{"compound": "monoclinic hafnium oxide", "space_group": "P2_1/c, monoclinic", "system": "chromium incorporated on the hafnium sublattice (Cr_Hf), charge -2, spin 2, about C1 symmetry, nucleus: Hf with 7 O at 2.04 to 2.28 Å, 3.48 Å from the atom with the most spin, mean of 2 alike", "method": "DD-PBE0 on HSE06 geometries", "site spin magnetisation (Voronoi-cell integration) [electrons]": 0.004}
{"compound": "4H-silicon carbide", "space_group": "P6_3mc, hexagonal", "system": "copper incorporated on the silicon sublattice (Cu_Si), 4H polytype, charge +1, spin 1, on the hexagonal site of Si, about C1 symmetry, nucleus: Cu with 4 C at 2.00 to 2.02 Å, part of the defect, 2.01 Å from the atom with the most spin", "method": "DD-PBE0 on HSE06 geometries", "site spin magnetisation (Voronoi-cell integration) [electrons]": 0.422}
{"compound": "diamond cubic silicon", "space_group": "Fd-3m, cubic", "system": "vacancy–selenium defect pair (V_Si–Se_Si), charge -1, spin 1/2, about Cs symmetry, nucleus: Si with 4 Si at 2.36 to 2.38 Å, 6.22 Å from the atom with the most spin, mean of 2 alike", "method": "hybrid DFT (HSE06)", "remark": "sensitive to the k-mesh", "site spin magnetisation (Voronoi-cell integration) [electrons]": 0.015, "s-projected spin magnetization within the atom's PAW sphere [electrons]": 0.002, "integrated p spin density inside the atomic PAW sphere [electrons]": 0.006, "integrated d spin density inside the atomic PAW sphere [electrons]": 0.001}
{"compound": "β-Si3N4", "space_group": "P63/m", "system": "Ta on Si's site, charge 0, spin 1/2, about Cs symmetry, nucleus: Si with 4 N at 1.69 to 1.77 Å, 2.97 Å from the atom with the most spin", "method": "DD-PBE0 on HSE06 geometries", "site spin magnetisation (Voronoi-cell integration) [electrons]": 0.011}
{"compound": "monoclinic zirconia", "space_group": "P2_1/c, monoclinic", "system": "iron incorporated on the zirconium sublattice (Fe_Zr), charge +2, spin 3, about C1 symmetry, nucleus: Fe with 6 O at 1.80 to 2.21 Å, part of the defect and with the most spin", "method": "DD-PBE0 on HSE06 geometries", "site spin magnetisation (Voronoi-cell integration) [electrons]": 3.538}
{"compound": "zinc-blende Si0.5Ge0.5", "system": "iron in an interstitial position (Fe_i), an ordered alloy, charge +1, spin 3/2, about C3v symmetry, nucleus: Si with 4 Ge at 2.40 Å, 4.58 Å from the atom with the most spin, mean of 6 alike", "method": "r²SCAN on HSE06 geometries", "site spin magnetisation (Voronoi-cell integration) [electrons]": 0.005}
{"compound": "alpha-quartz SiO2", "space_group": "P3221", "system": "C on O's site next to interstitial Cu, charge +1, spin 1, about C1 symmetry, nucleus: Si with 3 O at 1.60 to 1.68 Å and 1 C at 1.79 Å, 1.79 Å from the atom with the most spin", "method": "hybrid DFT (HSE06)", "remark": "the ground state is unsure", "site spin magnetisation (Voronoi-cell integration) [electrons]": 0.030, "s-projected spin magnetization within the atom's PAW sphere [electrons]": -0.005, "integrated p spin density inside the atomic PAW sphere [electrons]": -0.004, "integrated d spin density inside the atomic PAW sphere [electrons]": 0.012}
{"compound": "zircon-type hafnium silicate", "system": "silicon-site vacancy (V_Si), charge +1, spin 3/2, about Cs symmetry, nucleus: Si with 4 O at 1.63 Å, 3.69 Å from the atom with the most spin", "method": "DD-PBE0 on HSE06 geometries", "remark": "this charge is never the stable one; a lower, rearranged state exists; the state is in doubt; the ground state is unsure", "site spin magnetisation (Voronoi-cell integration) [electrons]": 0.009}
{"compound": "diamond-cubic germanium", "space_group": "Fd-3m, cubic", "system": "substitutional nitrogen dopant (N_Ge), at the measured lattice, charge 0, spin 1/2, about C3v symmetry, nucleus: Ge with 1 N at 2.12 Å and 3 Ge at 2.49 to 2.50 Å, with the most spin, mean of 3 alike", "method": "hybrid DFT (HSE06)", "remark": "probably depends on the cell's size; sensitive to the k-mesh", "site spin magnetisation (Voronoi-cell integration) [electrons]": 0.092, "s-projected spin magnetization within the atom's PAW sphere [electrons]": 0.016, "integrated p spin density inside the atomic PAW sphere [electrons]": 0.032, "integrated d spin density inside the atomic PAW sphere [electrons]": 0.001}
{"compound": "InGaZnO4 (IGZO)", "space_group": "P2/m, monoclinic", "system": "gallium self-interstitial (Ga_i), Ga and Zn ordered in rows, charge +2, spin 1/2, about Cs symmetry, nucleus: Zn with 5 O at 1.93 to 2.14 Å, 4.81 Å from the atom with the most spin, mean of 2 alike", "method": "PBEsol on HSE06 geometries", "remark": "this charge is never the stable one", "site spin magnetisation (Voronoi-cell integration) [electrons]": 0.007}
{"compound": "cubic Y2O3", "space_group": "Ia-3", "system": "N on O's site, charge +2, spin 1/2, about C1 symmetry, nucleus: Y with 5 O at 2.17 to 2.28 Å and 1 N at 2.55 Å, 2.55 Å from the atom with the most spin, mean of 2 alike", "method": "r²SCAN on HSE06 geometries", "site spin magnetisation (Voronoi-cell integration) [electrons]": 0.017}
{"compound": "sinoite (disilicon dinitride oxide)", "system": "vacancy–vacancy defect pair (V_Si–V_N), charge 0, spin 1/2, about C1 symmetry, nucleus: Si with 1 O at 1.63 Å and 3 N at 1.72 to 1.73 Å, 3.71 Å from the atom with the most spin", "method": "PBEsol on HSE06 geometries", "site spin magnetisation (Voronoi-cell integration) [electrons]": 0.001}